According to r²SCAN, NbTi2Si2 (No. 127) has an atomic volume of 15.3 A^3/atom.
At the r²SCAN level, RhFe (No. 166) shows a maximum atomic magnetic moment μ_max of 3.14 Bohr magnetons, a μ0M of 0.00 T, a spin polarization ratio at the Fermi energy (absolute value) of 0.00 % and an energy of the lowest non-ferromagnetic order relative to the ferromagnetic state of -29 meV per magnetic atom. In experiments on RhFe (CsCl type, Pm-3m), the ordered moment is 3.2 μB (for Fe, ferromagnetic phase, above transition, neutron diffraction). In experiments on RhFe (CsCl-type, Pm-3m), the saturation moment per atom is 1.85 μB (polycrystal, 52.0 at.% Rh; high-temperature ferromagnetic phase, extrapolated to 0 K, magnetization).
According to HSE, zinc-blende AlAs (F-43m) has a calculated minimum direct band gap of 2.87 eV and a calculated band gap in the presence of spin-orbit coupling of 1.99 eV. As measured, it has a smallest direct gap of 3.03 eV (zincblende, 300 K, excitonic gap, high impurity content, photoluminescence) and a band gap of 2.16 eV (cubic, indirect).
At the r²SCAN level, BiTl4 (No. 166) shows a calculated Eg of 0.00 eV.
According to r2SCAN, quasi-harmonic to first order, Ni3HfGe2 (No. 12) has a r2SCAN-calculated average linear thermal expansivity at T = 300 K of 10.4 ppm/K, an average linear thermal expansion coefficient from 300 to 1000 K calculated with r2SCAN of 11.0 ppm/K, a thermodynamic Gruneisen parameter γth at T = 300 K from the r2SCAN meta-GGA of 1.89 and a constant-volume thermal pressure coefficient at 300 K from the r2SCAN functional of 5.39 MPa/K.
According to Boltzmann equation in PBEsol, Zn2SeS (No. 115) (temperature: 300) has a directionally averaged lattice thermal conductivity κl at 300 K from the phonon BTE with PBEsol force constants of 18.93 W m-1 K-1, a smallest eigenvalue of κ_lat (PBEsol, phonon BTE, T = 300 K) of 17.77 W m-1 K-1, a max/min anisotropy ratio of κ_lat at 300 K from Boltzmann transport calculations using the PBEsol functional of 1.10, an average fractional linewidth Γ/ω at T = 300 K from the phonon BTE with PBEsol force constants of 1.38 % and a ratio of off-diagonal to total phonon thermal conductivity at 300 K in a PBEsol BTE calculation of 0.37 %.
At the r2SCAN+U with the gap of HSE06, with independent particles level, CrVO4-type VPO4 (No. 63) shows a thin-film extinction coefficient (k) at λ = 193 nm of 0.29 and a film n at 193 nm of 2.03.
At the Boltzmann equation in the hybrid HSE06 level, alpha-Na3PS4 (temperature: 300) shows an average fractional linewidth Γ/ω at T = 300 K from the HSE06 phonon BTE of 13.06 %.
At the r2SCANh level, MoTiN2 (No. 194) shows a mass per unit volume of 7.39 g/cc and an E_compound − E_competing phases of 226 meV atom⁻¹.
According to HSE, In2SrP2 (No. 194) has a calculated Eg of 0.97 eV.
At the BSE on r2SCAN level, Aurivillius-phase Ta2Bi2SrO9 (No. 36) shows an O K-edge XLD of 1.02 Mb and a BSE core-exciton binding energy of the first O K-edge peak of -0.1 eV.
According to r2SCAN+rVV10, the (100) surface of sulvanite Cu3NbSe4 (P-43m) has a surface energy γ of 0.60 J/m².
At the the Boltzmann equation for a metal (r2SCAN, scaled by Ziman's formula, with PBEsol's spin-orbit correction) level, Sc5Si2Bi2 (No. 64) shows a r2SCAN Ziman electron-phonon resistivity at 77 K, SOC-corrected where applicable of 10.66 μΩ-cm.
At the HSE level, ScCu3S3 (No. 148) shows an atomic volume of 16.6 A^3/atom.
At the r²SCAN level, Fe2LaSr2O7 (No. 67) shows a net magnetization of 0.00 μB per atom.
At the r²SCAN level, the (10-11) face of GaAuMg (No. 189) shows a surface energy γ of 0.84 J/m².
According to r2SCAN+rVV10, Hg5TeSe4 (P3m1) has an enthalpy of formation of -0.20 eV atom⁻¹.
According to r²SCAN, Ti2Sc2O7 (No. 12) has a high-frequency dielectric constant of 4.28, a frequency of the lowest-lying optical mode of 103 cm⁻¹, a highest zone-centre vibrational frequency including the LO shift of 998 cm⁻¹ and a Pekar factor 1/ε∞ − 1/ε_0 of 0.1675.
At the an independent-particle absorption spectrum (r2SCAN, shifted to HSE06's gap) level, InSiTe3 (P-31m) shows a calculated absorption onset relative to the band gap of 0.71 eV, a double refraction for 589 nm light of 0.997 and an optical constant n at 589 nm of 4.21.
At the a model fitted to full electron-phonon transport (PBEsol, on bands fitted to HSE06's) level, K3Cd2SbO6 (C2/m) shows an optimized power factor S²σ for electron doping (directional mean, model calibrated on full matrix elements) of 2.2 μW/(cm K²).
According to r²SCAN, Sn2Co (No. 140) has a maximum atomic magnetic moment μ_max of 0.59 Bohr magnetons, a μ0M of 0.00 T, a spin polarization ratio at the Fermi energy (absolute value) of 0.00 % and an energy of the lowest non-ferromagnetic order relative to the ferromagnetic state of -18 meV per magnetic atom.
According to r²SCAN, TiO (P-62m) has a bulk modulus of 234 GPa.
According to HSE, TmNaRb2Cl6 (No. 225) (remark: 4f levels left out) has a calculated minimum direct band gap of 6.56 eV and a calculated band gap in the presence of spin-orbit coupling of 6.47 eV.
At the r2SCAN, Reuss's bound at 300 K level, NbGaO4 (No. 12) shows a r2SCAN-calculated K_Reuss at 300 K of 182.6 GPa.
At the r²SCAN level, the (111) face of Ga3Os (No. 136) shows a surface energy γ of 1.43 J/m².
According to r²SCAN, the (001) face of PtNi7Si8 (No. 2) (spin polarization neglected) has a surface energy γ of 1.89 J/m².
At the PBE0 level, InAsO3 (No. 62) shows a net magnetization of 0.00 μB per atom.
According to HSE, NbBO4 (No. 141) has a calculated minimum direct band gap of 4.33 eV, a mass per unit volume of 5.29 g/cc and an E_compound − E_competing phases of -27 meV atom⁻¹. Experiment gives it a density of 5.27 g/cm³ (zircon type, X-ray density).
At the r2SCAN+U with independent particles and r2SCAN+U's gap level, Mo2MgO4 (No. 227) shows an Abbe no. of 21.8, an independent-particle electronic dielectric constant of 4.57, an abs. coeff. (589 nm) of 0.00 per μm and a theoretical maximum solar cell efficiency for a film 30 nm thick of 0.15 %.
At the r²SCAN level, Nb2SrBa3O9 (No. 164) shows a calculated minimum direct band gap of 3.49 eV.
According to r²SCAN, the (01-11) face of Al3Ru2 (No. 164) has a surface energy γ of 1.88 J/m².
At the r²SCAN level, the (013) face of OsTaZr (No. 74) shows an electron work function of 4.02 eV.